Computed values

CaCsHF$_2$ [P4/mmm, #123], Bi$_\text{Ca}$, sublattice concentration 1/6 by r²SCAN+rVV10 → substitution energy 6.60 eV
X1-La$_2$SiO$_5$, B$_\text{Si}$, sublattice concentration 1/4 by HSE → substitution energy 3.97 eV
α-Sr2VO4 [I4/mmm], Pt substituting for V, 1 in 5 by r²SCAN → substitution energy 6.40 eV
ZrTaN3 [Pnma], Hf substituting for Ta, 1 in 8 by r²SCAN (remark: doubtful) → substitution energy 0.01 eV
Fe3Al2Si3 [P-1], Ga substituting for Al (15-fold site), 1 in 8 by LDA (remark: doubtful: it includes the strain energy of another functional's geometry) → substitution energy 0.42 eV
AuAs2F12 [P-1], O substituting for F (site 5 of 6), 1 in 24 by SevenNet-0 (machine-learned potential) (remark: doubtful: it includes the strain energy of another functional's geometry) → substitution energy 1.80 eV
Mo$_3$HfSe$_2$Te$_6$ [P3m1, #156], Bi$_\text{Te}$ (site 5 of 6), sublattice concentration 1/24 by r²SCAN (remark: doubtful: it includes the strain energy of another functional's geometry) → substitution energy 1.57 eV
MnNb$_2$Ta$_2$ [I4/mmm, #139], W$_\text{Ta}$, sublattice concentration 1/10 by HSE (remark: doubtful: it includes the strain energy of another functional's geometry) → substitution energy 0.45 eV
GeS2 [I-42d], Fe substituting for Ge, 1 in 16 by SevenNet-0 (machine-learned potential) → substitution energy 0.92 eV
Au$_2$NiSc$_3$ [P4/mmm, #123], Cu$_\text{Au}$, sublattice concentration 1/8 by GGA-PBEsol → substitution energy 1.08 eV
cubic NbBaO$_3$, Zn$_\text{Nb}$, sublattice concentration 1/8 by r²SCAN+D3(BJ)-ATM → substitution energy 1.82 eV
TaCu$_3$Te$_4$ [P$\bar{4}$3m, #215], Se$_\text{Te}$, sublattice concentration 1/16 by PET-MAD-S 1.6 (machine-learned potential) → substitution energy -0.51 eV